DFT results

r²SCAN run on La3V2N6 (space group I4/mmm) finished: ρ = 6.58 g cm⁻³, energy relative to the most stable decomposition products = -140 meV/atom, energy of cohesion = 6.07 eV atom⁻¹, electronic DOS g(EF) = 0.25 per eV per atom
r²SCAN run on Sr2LuTaO6 (strontium lutetium tantalum oxide) (space group C2/m, no. 12) finished: ρ = 7.55 g cm⁻³, energy relative to the most stable decomposition products = 5 meV/atom, energy of cohesion = 6.77 eV atom⁻¹
r²SCAN run on Na4SiO4 (space group P-42_1c, no. 114) finished: ρ = 2.78 g cm⁻³, energy relative to the most stable decomposition products = 50 meV/atom, energy of cohesion = 4.49 eV atom⁻¹; vs expt.: Na4SiO4 (β (low temperature)): density = 2.58 g/cm³
r²SCAN run on CaAlSiN3 (space group Cc, no. 9) finished: ρ = 3.25 g cm⁻³, energy relative to the most stable decomposition products = -27 meV/atom, energy of cohesion = 5.65 eV atom⁻¹; vs expt.: CaAlSiN3 (Cmc21): density = 3.26 g/cm³ (Eu2+-activated phosphor)
r²SCAN run on Ca3In2O6 (calcium indium oxide) (space group C2/m, no. 12) finished: ρ = 4.87 g cm⁻³, energy of cohesion = 5.07 eV atom⁻¹
r²SCAN+rVV10 run on Cu3Br2Cl (space group Imm2, no. 44) finished: ρ = 5.09 g cm⁻³, energy relative to the most stable decomposition products = 55 meV/atom, energy of cohesion = 3.17 eV atom⁻¹
GGA-PBE run on BaSrAgGe2 (barium strontium silver germanide) (space group Cmcm, no. 63) finished: ρ = 5.40 g cm⁻³, energy relative to the most stable decomposition products = 43 meV/atom, energy of cohesion = 3.18 eV atom⁻¹, electronic DOS g(EF) = 0.41 per eV per atom
r²SCAN run on Mg-Pd-Au compound Mg10Pd11Au2 (space group I4/mmm, no. 139) finished: ρ = 8.25 g cm⁻³, energy relative to the most stable decomposition products = 34 meV/atom, energy of cohesion = 3.65 eV atom⁻¹, electronic DOS g(EF) = 0.32 per eV per atom